Computed values

## amorphous HfO2 with 6.7 OH per nm², reaction [C2H2N3]* + HfCp(NMe2)3 → NMe2* + [C2H2N3]Hf(C5H5)(NMe2)2* (HfCp(NMe2)3 = (cyclopentadienyl)tris(dimethylamido)hafnium) at a full inhibitor layer of 1,2,4-triazole (bound by triazole + OH* → C2H2N3* + H2O; 4.2 per nm²), 1.19 nm² cell
r2SCAN+rVV10 results
remark: not checked against measurements; one patch of a glass that a learned potential made
reaction energy to the adsorbed products, relative to the separated reactants: -0.53 eV